First-principles data

[rVV10] Bi2BaO4 (R-3m): lowest optical phonon at the zone centre (negative if imaginary) = 39.69 cm⁻¹
[r²SCAN] SnZnAu2Sr (I-4m2), (100) face, 11.0 Å slab: surface energy = 0.8 J/m²
[HSE06+D3(BJ)] SbN2Te2 (P-1), neutral Sb vacancy, 35-atom cell: density of states within about 0.4 eV of the Fermi level = 0.204 states/eV per atom
[PBEsol] SnGa5Ti4 (P4/m): density of states within about 0.4 eV of the Fermi level = 0.538 states/eV per atom
[r²SCAN] W5Ta4 (P-3m1), (10-10) face, 3.9 Å slab (remark: doubtful): density of states within about 0.2 eV of the Fermi level = 1.066 states/eV per atom
[HSE12] FeKFCl2 (P4/mmm) (remark: doubtful): calculated widest gap near the Fermi level = 5.076 eV
[SevenNet-l3i5 (machine-learned potential)] Pd4Ni4Ge5Si3 (Pm), Cu substituting for Ni (next to 5 Ge, 3 Ni, 1 Pd and 1 Si), 1 in 8: substitution energy = 0.9 eV
[PBEsol] NbTe3, Ta substituting for Nb in a sheet, 1 in 8: work function = 4.8 eV
[PBEsol] ZrTiAs2Te2 (Imm2), (100) surface, 3.6 Å film (remark: doubtful: the gap is so narrow that the bands may be crossed or inverted): calculated smallest direct gap = 0.125 eV
[HSEsol] NiAuSn6 (C2/m): density of states within about 0.4 eV of the Fermi level = 0.421 states/eV per atom
[r²SCAN] Au4Ag3In2 (C2/m): lattice constant a = 9.001 Å, lattice constant b = 4.264 Å, lattice constant c = 8.840 Å, density = 13.54 g/cm³, mean distance to the nearest neighbour = 2.902 Å, β of the conventional cell = 104.1 °
[HSE03] Ni8Cu3 (C2/m), neutral Cu vacancy (next to 2 Cu and 10 Ni), 33-atom cell: net spin moment of the cell = 19.92 μB, largest spin moment on one atom = 1.021 μB
[r²SCAN+rVV10] stibnite (Sb2S3) (remark: doubtful: it includes the strain energy of another functional's geometry): energy of formation = -0.4 eV per atom [experiment: formation enthalpy -158 kJ/mol (orthorhombic)]
[r²SCAN] MgGa2Se2Te2 (P1): lattice constant a = 5.967 Å, lattice constant b = 6.035 Å, lattice constant c = 6.981 Å
[LDA] Zn5AgPt4 (P4/mmm) (remark: doubtful: it includes the strain energy of another functional's geometry): energy of formation = -0.5 eV per atom
[vdW-DF-cx] W3Re2Ta2 (Cm) (remark: doubtful: it includes the strain energy of another functional's geometry): energy of formation = -0.1 eV per atom
[LDA] rutile GeO2 (P42/mnm), (100) face, 11.1 Å slab (remark: doubtful: it includes the strain energy of another functional's geometry): surface energy = 1.4 J/m²
[PBEsol] Rh3NiB2 (C2/m), (100) surface, 5.5 Å film: surface energy = 2.5 J/m²
[PBEsol] PdHfAs (P-62m), (10-10) face, 5.7 Å slab: surface energy = 1.8 J/m²
[PBEsol] MgLa2Co2 (P4/mbm), (100) surface, 10.9 Å film: surface energy = 0.7 J/m²
[r²SCAN] W3GeSi5 (Fmm2), Ge_Si× (next to 5 Si and 5 W), 27-atom host supercell: mean outward shift of the defect site's first shell of neighbours = 0.022 Å, largest shift of a host atom = 0.030 Å
[PBEsol] NbSn2 (Fddd): density of states within about 0.4 eV of the Fermi level = 0.528 states/eV per atom, shear modulus (Hill average) = 52.15 GPa, Young's modulus (Hill average) = 134.9 GPa, Poisson's ratio (Hill average) = 0.293, longitudinal speed of sound in a polycrystal = 4.621 km/s, transverse speed of sound in a polycrystal = 2.500 km/s
[PBEsol] Cd4ZnS3Se2 (Cm), (010) surface, 4.1 Å film: electron affinity = 3.8 eV
[HSE06] Rb4CsI5 (R-3m), (11-20) face, 10.4 Å slab: electron affinity = 1.6 eV
[PET-OMAD-S (machine-learned potential)] Te (P3121), (0001) face, 4.0 Å slab: surface energy = 0.5 J/m²
[HSE06] CuMg4O5 (I4/mmm), Sb_Cu, sublattice concentration 1/5: net spin moment of the cell = 1 μB, largest spin moment on one atom = 0.194 μB
[PET-MAD-S 1.6 (machine-learned potential)] SnGa2Pt7 (I4/mmm): energy of formation = -0.5 eV per atom
[N12-SX] Pt3SeS5 (Cm): calculated smallest direct gap = 1.817 eV
[GW (G0W0 from HSE06)] ZnCdMg6S8 (P4/mmm), Cd_Mg× (site 1 of 3), 32-atom host supercell: calculated widest gap near the Fermi level = 1.529 eV, calculated gap between filled and empty levels = 1.529 eV
[MACE-MPA-0 (machine-learned potential)] NiCoY6Te2 (Pm): transverse speed of sound in a polycrystal = 2.086 km/s, elastic Debye temperature = 233.5 K
[PET-OMAD-S (machine-learned potential)] CuPdSc2 (P4/mmm): bulk modulus = 101 GPa
[r²SCAN] CaZnIn4, (110) film, about 13 Å thick (on the ordered crystal's own axes): density of states within about 0.2 eV of the Fermi level = 0.368 states/eV per atom